amorphous ternary oxide containing indium and gallium in a mole ratio of 3 to 1, Ga atom (bonded to 4 O at 1.85 to 1.90 Å), defect-free, quenched sample 8 | HSE06 on r2SCAN geometries (remark: such values missed their lab check; a learned potential made the glass) | nuclear quadrupole coupling constant C_Q of ⁷¹Ga: 22.1 MHz
α-cristobalite SiO2(101) with 4.9 single silanols per nm², band of the O-H stretch of weakly hydrogen-bonded OH bonded to Si (one mode per cell) at the reacting site before the step Hf-O-H* + ZnEt2 → Hf-O-ZnEt* + C2H6 (earlier: HfCl4 binds at O-H and loses Cl as HCl, then H2O replaces the grafted group's Cl with OH, releasing HCl (three times)), 1.6 nm² cell | DFT (PBEsol) (remark: not checked against measurements; rough, from few k-points) | integrated IR absorption intensity per cell, summed over both in-plane polarisations: 350 km/mol
gaseous MgCl(NH2), name: amidochloromagnesium | binary-encounter-Bethe (BEB) theory on G0W0 levels//ωB97X-D3(BJ) (remark: not checked against measurements) | electron-impact total ionization cross section (TICS) at 70 eV: 9.23 Å² | electron-impact total ionization cross section (TICS) at 100 eV: 8.73 Å² | electron-impact total ionization cross section (TICS) at 200 eV: 6.66 Å² | electron-impact total ionization cross section (TICS) at 500 eV: 3.78 Å² | electron-impact total ionization cross section (TICS) at 1000 eV: 2.26 Å²
NbAs [I4₁md], suspended (100)-oriented film, 0.69 nm in thickness,, 4 atomic layers, with 2.4 F atoms/nm² adsorbed in an ordered layer on the top face, 300 K, current along [001] | PBEsol + non-self-consistent spin-orbit coupling on rescaled r2SCAN geometries (remark: not checked against measurements; a slightly lower magnetic state may exist) | ballistic conductance per unit width for a Fermi level shift of -0.2 eV: 0.987 G₀/nm | ballistic conductance per unit width for a Fermi level shift of -0.1 eV: 1.47 G₀/nm | ballistic conductance per unit width for a Fermi level shift of +0.1 eV: 1.93 G₀/nm | ballistic conductance per unit width for a Fermi level shift of +0.2 eV: 1.69 G₀/nm
bare Ni(111), C atom (in C2H5Zn; bonded to 2 H, C and Zn) of the adsorbed product of the step ZnEt2 → ZnEt* + Et*, coverage 1.20 per nm² | r2SCAN+rVV10 (remark: the product may have lower forms) | bonded C–H distance: 1.09 Å | C-C bond distance: 1.53 Å | bonded C–Zn distance: 1.96 Å | vertical offset Δz from the highest non-H atom of the pre-adsorption surface: 3.9 Å
acid hydrolysis of the Ga–O bond in the Ga₂O₃ cluster model Ga(OH)₂(H₂O)-OGa(OH)₂(H₂O) by aqueous H₃O⁺, 3 further explicit waters, etchant at 1 mol/L, hydrolysis | PBE0-D3(BJ)/SMD//B3LYP-D4 (remark: this method missed its lab check; the change with temperature is unreliable; the metal has fewer neighbors than in many solids, so may react far more easily than its film; the metal may hold too few waters; ωB97M-V's barriers on metals are below measured ones; forms with a further bridge, which can be much lower, were left out) | log10 of the pseudo-first-order Eyring rate constant per bond in s⁻¹ at 80 °C and 1 mol/L etchant: 7.8 | log10 of the pseudo-first-order Eyring rate constant per bond in s⁻¹ at 160 °C and 1 mol/L etchant: 6.4
Cu [Fm3̄m], cleavage fracture on a (111) plane decorated with S_Cu substitutional defects, 6.03 S per nm² or 1 per 3 primitive cells of the plane, neutral cell, cut between atomic planes 2.06 Å apart, with S on the relaxed surface after cleaving | r2SCAN meta-GGA | Bader charge on S: -0.68 e | d_min(S-Cu): 2.227 Å | height of sulfur relative to the outermost substrate atom: 0.76 Å
reaction Si₂H₆* → SiH₃SiH₂* + H* on Ni-terminated δ-Ni₂Si(100) (axes b < a < c) precovered with 2.9 CH₂CHCH₂ per nm², 1.05 nm² cell | optB88-vdW//rev-vdW-DF2 (remark: the same calculation in rev-vdW-DF2 missed its lab check on clean surfaces' barriers; the layer rearranges into a higher form than its reference, and a lower one may exist; it may split as it lands) | activation barrier relative to the adsorbed reactant: 0.06 eV